DFT results

| crystal | symmetry | functional | effective density of states at the valence band edge at 300 K [per cm³] | separation of the two highest valence bands in the VBM spin channel [eV] | energy separation between the spin-up and spin-down valence-band maxima [eV] |
|---|---|---|---|---|---|
| CeSbBr6 | C2/m | r2SCAN+rVV10 | 3.1e+21 | 1.18 | 1.16 |